Computed values

Within ωB97M-V//ωB97X-D3(BJ), gaseous MnI(CO)3 (name: tricarbonyliodomanganese) is found to have a root-mean-square radius of the extra electron's orbital in the relaxed anion of 1.6 Å.

Ti replacing Zr in the TiN(001)/m-ZrO2(010)/TiN(001) MIM stack (2.0 Å from the electrode's outer plane at interface 1, at a site bonded to 1 N + 6 O, 9.2×10¹³ per cm²) was studied in r²SCAN (remark: one site in one model; not checked against measurements), where its formation energy at the electrode's Fermi level (against hcp Ti and hcp Zr) equals 1.37 eV.

Within r²SCAN, an In atom (bonded to 6 O; 3.04 Å from the defect) at an O vacancy holding two H (charge 0; as two H on metals; the missing O was bonded to 1 In, 1 Ga and 2 Zn; nearest metals Ga at 1.9 Å, Zn at 2.1 Å, Zn at 3.1 Å, In at 3.3 Å and In at 3.4 Å) in amorphous InGaZnO4 (cooled at 270 K/ps) (remark: not checked against measurements; a learned potential made the glass; includes a lasting rearrangement of the glass; with the core hole its sign may differ) is found to have an initial-state In 1s binding-energy shift (relative to its element's mean in the defect-free film) of -0.07 eV and an initial-state In 1s binding-energy shift (relative to the same atom without the defect) of -0.09 eV.

Within RPBE + Boltzmann transport with electron-phonon scattering, BaPtSb (space group P-6m2) (remark: the same calculation in r2SCAN missed its lab check on Hall coefficients for a constant mean free path; without dispersion, so weakly bound layers or chains may lie too far apart; so anisotropic that a polycrystal's value can lie far from the mean) is found to have an ordinary weak-field Hall coefficient at 295 K (negative if electron-like) (field along a) of 4.02 ×10⁻¹⁰ m³/C, an ordinary weak-field Hall coefficient at 295 K (negative if electron-like) (field along c) of 6.11 ×10⁻¹⁰ m³/C, an ordinary weak-field Hall coefficient at 295 K (negative if electron-like) (averaged over directions) of 4.72 ×10⁻¹⁰ m³/C and a phonon-limited Hall mobility at 295 K (from the means over directions) of 8.8 cm²/(V s).

the reaction Rh(acac)(CO)2(g) + 3 O2(g) → Rh(s) + 3 CO2(g) + 4 CO(g) + 7/2 H2(g) (acac: acetylacetonate) was studied in CCSD(T) with measured sublimation enthalpies, where its reaction enthalpy at 298 K equals -10.27 eV.

Within HSE06-D3(BJ)//r2SCAN+rVV10, the reaction C5H9O2* + H* → tBuCOOH at a full inhibitor layer of pivalic acid (bound by tBuCOOH + NH2* → C5H9O2* + NH3; 3.4 per nm²) on NH2/NH-terminated amorphous Si3N4 (4.3 NH2/nm², 4.3 NH/nm²) (1.16 nm² cell) (remark: r2SCAN+rVV10 missed its lab check on layers' densities and losses; a higher saddle may lie on the way; its edge-sharing tetrahedra may be unusually reactive; one patch of a glass that a learned potential made; the slab has a lower form) is found to have an activation barrier of 3.16 eV.

Within DD-RSH-CAM + a hydrogenic model with r2SCAN's band mass, substitutional Si on the Ga site (Si_Ga) in zinc-blende gallium arsenide (remark: spin-orbit coupling matters here, and is left out; not converged with the cell's size; this method missed its lab check) is found to have a transition level above valence band (+1/0) of 1.57 eV and a transition level below conduction band (+1/0) of 0.00 eV. Experimentally, GaAs (F-43m) has a defect level below the conduction band of 5.839 meV (for Si, donor, Ga site, low temperature) and a defect level below the conduction band of 5.854 meV (for Si, donor).

the gas-phase ion-pair formation e⁻ + Al(MeCp) → Al⁺ + MeCp⁻ + e⁻ was studied in ωB97M-V//ωB97X-D3(BJ) (remark: not checked against measurements), where its thermochemical threshold energy at 0 K equals 8.06 eV.

Within transition-state theory on r2SCAN+rVV10, the reaction O-H* + SiHCl3 → O-SiCl3* + H2 on non-crystalline Al2O3 with 7.2 surface OH groups per square nanometer (1.11 nm² cell, gas at 10 Pa) (remark: this method missed its lab check on sticking probabilities; a higher saddle may lie on the way; includes a surface proton's move; one patch of a glass that a learned potential made; other bonds change too; the slab has a lower form; with estimated vibrations) is found to have a log10 of the prefactor of the reaction from the adsorbed state in s⁻¹ (250 °C) of 12.9 and a log10 of the rate constant of the reaction from the adsorbed state in s⁻¹ (250 °C) of 7.7.

Within r2SCAN+rVV10, the reaction Si-O + NH3 → Si-NH2 + H-O of one molecule with one Si-O bond in amorphous SiO2 (at one 1.63 Å bond picked as typical, with the attacked Si bonded to 4 O, and the leaving O to 2 Si at an angle of 125° to the bond) (remark: a learned potential made the glass; rough, as the saddle's unstable mode wasn't resolved) is found to have a zero-point correction to the transition-state energy (relative to the free gas and the empty glass) of 0.06 eV.

Within r2SCAN+rVV10, the reaction Si-H + HF → Si-F + H2 of one molecule with one Si-H bond in amorphous Si40C44H60 (SiC:H, [H] = 42 at.%) (at one 1.48 Å bond picked as typical, with the attacked Si bonded to 1 H and 3 C, and the leaving H to 1 Si) (remark: this method missed its lab check on reaction energies; the glass is a bond-switching model) is found to have a free energy of reaction (each gas at 1 bar, with the by-product removed to the gas, 25 °C) of -1.35 eV, a free energy of reaction (each gas at 1 bar, with the by-product removed to the gas, 400 °C) of -1.26 eV and a free energy of reaction (each gas at 1 bar, with the by-product removed to the gas, 900 °C) of -1.17 eV.

Within CCSD(T)//ωB97X-D3(BJ), F⁻ formation from gaseous IrF2(NH2) by electron-induced ion-pair dissociation, leaving IrF(NH2)⁺ (remark: not checked against measurements) is found to have a thermochemical threshold energy at 0 K of 9.55 eV.

wz-AlN with Sc on 16.7% of all cation sites, ordered into alternate cation layers along c (stress-free, Al40Sc8N48 cell) was studied in r2SCAN+rVV10, where its volume per cation site equals 21.92 Å³, its c/a ratio equals 1.578 and its mean internal parameter u equals 0.3858.

Within HSE06 on r2SCAN geometries, a Ga atom (bonded to 4 O; 3.33 Å from the defect) at an O vacancy holding one H (charge -1; as H on metal; the missing O was bonded to 1 In and 2 Ga; nearest metals Ga at 1.7 Å, In at 1.8 Å, Ga at 2.3 Å, Ga at 3.2 Å and Ga at 3.3 Å) in amorphous oxide with a metal composition of In:Ga:Zn = 1:4:1 (remark: such values missed their lab check; a learned potential made the glass; metals trap two of the electrons, and in HSE06 such forms are almost never as stable as charge +1) is found to have a quadrupole coupling C_Q of ⁷¹Ga of 18.7 MHz.

Substitutional C on the N site (C_N) in boron nitride (space group F-43m) (charge -1, atom: B with 1 C at 1.55 Å and 3 N at 1.59 Å, 1.6 Å from the defect) was studied in PBEsol ΔSCF on r2SCAN geometries (remark: such values missed their lab check, which had only other elements), where its core-level B 1s binding-energy shift (relative to the perfect crystal) equals -1.96 eV.

I⁻ formation from gaseous CFI by electron-induced ion-pair dissociation, leaving CF⁺ was studied in r2SCAN-D4//ωB97X-D3(BJ) (remark: not checked against measurements), where its thermochemical threshold energy at 0 K equals 8.54 eV.

F on O's site in amorphous In-Zn oxide (In:Zn = 5:1) (at an O site originally bonded to Zn at 1.93 Å, In at 2.10 Å, In at 2.14 Å, Fermi level at the conduction band minimum, against ½F2 and ½O2) was studied in r²SCAN (remark: a learned potential made the glass; not checked against measurements; one site in one model), where its formation energy (charge +1) equals -2.26 eV.

Substitutional Ga on the Sc site (Ga_Sc) in bixbyite scandium oxide (on the 8a site with 6 O neighbours at a mean 2.12 Å) was studied in DD-RSH-CAM (remark: this charge state isn't settled), where its distance from the Ga atom to its nearest neighbour, O (charge -2) equals 2.37 Å and its displacement of the Ga atom from the lattice site (charge -2) equals 0.26 Å.

polar orthorhombic (Pca21) ZrO2 with Mg on 3.12% of the cation sites and compensating vacancies on 1.56% of the O sites ((001) film at +2% biaxial strain, one quasi-random Zr31MgO63 cell, uniform polarization reversal with oxygen crossing the cation planes, through Pbcm) was studied in r2SCAN+rVV10 (remark: this method missed its lab check; real films switch at far lower fields), where its intrinsic coercive field from the path's steepest slope (forward) equals 13.5 MV/cm and its intrinsic coercive field from the path's steepest slope (backward) equals 13.5 MV/cm.

Within HSE06-D3//r2SCAN+rVV10, Si(100)-(2×1) with one H on each dimer atom and adsorbed NH2 (coverage 0.85 per nm², intact) (remark: not checked against measurements; at best metastable, as a reacted form is lower in r2SCAN+rVV10; a bond of the surface opens) is found to have an adsorption energy (negative if bound) of -1.75 eV.

One CO2 molecule in hydrogenated amorphous carbon (a-C:H) with 36% H (modelled as C96H54) was studied in rev-vdW-DF2 on r2SCAN+rVV10 geometries (remark: not checked against measurements; the glass is a bond-switching model; for the intact gas, which may also react with the glass), where its solution energy at the lowest site (from the free gas, negative if bound, median over 5 cells) equals -0.37 eV.

Within r²SCAN, a Zn atom (neighbours O at 1.92, 1.97 and 1.98 Å; nearest metal Ga at 2.86 Å; 1.73 Å from the defect) at an O vacancy (charge +1; the missing O was bonded to 2 Ga and 2 Zn; nearest metals Zn at 1.7 Å, Ga at 1.8 Å, Ga at 2.2 Å, Zn at 2.9 Å and Ga at 3.6 Å) in amorphous Ga-Zn-O with Ga:Zn = 1:2 (remark: not checked against measurements; a learned potential made the glass; the isotropic part lacks core polarization; this form is never the stable one in HSE06) is found to have an isotropic ⁶⁷Zn hyperfine coupling of 115 MHz, a principal ⁶⁷Zn hyperfine value (smallest in size) of 105 MHz, a principal ⁶⁷Zn hyperfine value (middle in size) of 109 MHz and a principal ⁶⁷Zn hyperfine value (largest in size) of 131 MHz.

Within ωB97M-V//ωB97X-D3(BJ), gaseous RuO2H (name: hydridodioxoruthenium) is found to have a ground-state spin multiplicity of 2.

Within HSE06 (relaxed in HSE06) + transition-state theory with r2SCAN prefactors, interstitial H in amorphous In-Zn oxide (In:Zn = 1:2) (156-atom sample no. 3) (remark: a learned potential made the glass; the activation energy is too high, to judge by measurements) is found to have a log10 of the defect's diffusivity in cm²/s (charge +1, at 100 °C) of -20.0, a log10 of the defect's diffusivity in cm²/s (charge +1, at 200 °C) of -15.9, a log10 of the defect's diffusivity in cm²/s (charge +1, at 300 °C) of -13.2 and a log10 of the defect's diffusivity in cm²/s (charge +1, at 400 °C) of -11.2.

the ionizing electron–GeH2I collision yielding a GeH2 cation made of loosely bound fragments, neutral I and 2 free electrons in the gas phase was studied in CCSD(T)//ωB97X-D3(BJ) (remark: not checked against measurements), where its thermochemical threshold energy at 0 K equals 10.64 eV.

Within r2SCAN+rVV10//rev-vdW-DF2, the reaction CuI* + Si(CH3)3* → Cu* + SiI(CH3)3* on Cu(111) (remark: this method puts whole depositions too far uphill) is found to have a reaction energy (each species adsorbed separately) of 1.00 eV.

Within LDA, perovskite-structured SrHfO3 ((110) film at -2% biaxial strain, space group Pnma) (remark: not checked against measurements) is found to have a strain energy relative to the stress-free cell of 44.3 meV per formula unit and a mean in-plane stress (positive if tensile) of -6.3 GPa.

F-43m InP containing 3.1×10²⁰ cm⁻³ of S_P defects (1.56% of P sites) (periodic array of neutral dopants, at the undoped r2SCAN+rVV10 lattice, no spin-orbit coupling) was studied in LAK on r2SCAN geometries (remark: not checked against measurements; the sampled k-points may miss some valleys), where its Fermi level above the conduction band edge (undoped host with as many electrons in jellium) equals 0.728 eV.

gaseous Cu(acac)(NCMe) (name: (acetonitrile)(acetylacetonato)copper) was studied in ωB97M-V//ωB97X-D3(BJ), where its Cu 3d share of the orbital emptied by vertical ionization equals 56 %, its O 2p share of the orbital emptied by vertical ionization equals 32 %, its C 2p share of the orbital emptied by vertical ionization equals 8 % and its root-mean-square radius of the orbital emptied by vertical ionization equals 1.7 Å.

Within DD-PBE0 on HSE06 geometries, the Al–F complex (Al_Hf–F_O) in monoclinic hafnium oxide (space group P21/c) (charge +1, spin 1/2, on the O site with 3 Hf at a mean 2.08 Å, about C1 symmetry, nucleus: Al with 5 O at 1.84 to 2.00 Å, part of the defect, 2.91 Å from the atom with the most spin) (remark: a lower, rearranged state exists; the isotropic part lacks core polarization) is found to have an isotropic ²⁷Al hyperfine coupling a of -4.94 MHz and an axial ²⁷Al hyperfine coupling b (A∥ = a + 2b) of 0.43 MHz.

Within r2SCAN+rVV10, a slab model of the orthorhombic Pca21 Hf0.5Zr0.5O2 (001) surface (free-standing, 6 cation layers) (polar axis c, Hf and Zr in alternate planes, with 2 × (OH⁻ added on the positive face and H⁺ added on the negative face) per 26 Å² cell, faces named by its polarization as cut) (remark: not checked against measurements; the film left that phase as it relaxed, and what it became depends on the search) is found to have a mean cation Bader charge in cation layer 1 (counted from the polarization's positive face) of 2.64 e, a mean cation Bader charge in cation layer 2 (counted from the polarization's positive face) of 2.66 e, a mean cation Bader charge in cation layer 3 (counted from the polarization's positive face) of 2.66 e, a mean cation Bader charge in cation layer 4 (counted from the polarization's positive face) of 2.66 e, a mean cation Bader charge in cation layer 5 (counted from the polarization's positive face) of 2.66 e and a mean cation Bader charge in cation layer 6 (counted from the polarization's positive face) of 2.64 e.

The reaction [C2H5S]* + HfCl4 → Cl* + [C2H5S]HfCl3 at a full inhibitor layer of ethanethiol (bound by EtSH → C2H5S* + ½ H2; 6.1 per nm²) on W(110) (clean surface) (1.48 nm² cell, gas at 10 Pa) was studied in transition-state theory on rev-vdW-DF2//r2SCAN+rVV10 (remark: not checked against measurements; from a constrained structure, not a true saddle; the separated products may be too high; the top may be a constrained point on the way into the layer; with estimated vibrations), where its log10 of the net rate per site in s⁻¹, ignoring competing reactions (150 °C) equals -24.3, its log10 of the net rate per site in s⁻¹, ignoring competing reactions (250 °C) equals -19.9 and its log10 of the net rate per site in s⁻¹, ignoring competing reactions (350 °C) equals -16.9.